Calculated properties

(201)-oriented NF3 surface (P213) / r2SCAN+rVV10 / specific surface energy: 0.1 J/m2
(101)-oriented perovskite BaZrS3 surface (Pnma) / r2SCAN+rVV10 (remark: may be polar) / specific surface energy: 0.8 J/m2
(10-10)-oriented intermetallic Hf3MoAl2 surface (P-3m1) / r2SCAN meta-GGA / specific surface energy: 2.2 J/m2
PbSn3O8 (lead tin oxide) (C222), (111) surface plane / r2SCAN+rVV10 / specific surface energy: 1.1 J/m2
TaW2B (tantalum tungsten boride) (Cmcm), (010) surface plane / r2SCAN meta-GGA / specific surface energy: 3.5 J/m2
(10-10)-oriented SrGe4O9 surface (P321) / r2SCAN meta-GGA / specific surface energy: 1.1 J/m2
Sb2Br5Cl (P1), (1-10) surface / r2SCAN+rVV10 / specific surface energy: 0.1 J/m2
(11-20)-oriented Ga3SiAs3 surface (R3) / r2SCAN meta-GGA / specific surface energy: 0.9 J/m2
(111)-oriented PrRe2SiC surface (Cmcm) / r2SCAN meta-GGA / specific surface energy: 2.2 J/m2
Ca2OBr2 (Pnma), (102) surface / r2SCAN meta-GGA / specific surface energy: 0.2 J/m2
(0001)-oriented ordered PtSe1.5S0.5 surface (P-3m1) / r2SCAN+rVV10 / specific surface energy: 0.2 J/m2
Sc2SiBSe (P63/mmc), (11-21) surface / r2SCAN meta-GGA / specific surface energy: 1.3 J/m2
(010)-oriented CuB6AsSe surface (Pmna) / r2SCAN meta-GGA / specific surface energy: 0.2 J/m2
(111)-oriented Sm3Si6N11 surface (P4bm) / r2SCAN meta-GGA / specific surface energy: 1.9 J/m2
BaSr3In6Ga2Ge15 (R3), (3-2-12) surface / r2SCAN meta-GGA (remark: perhaps lowered by a distortion) / specific surface energy: 0.7 J/m2
BaPdF6 (R-3m), (11-20) surface / r2SCAN meta-GGA / specific surface energy: 0.3 J/m2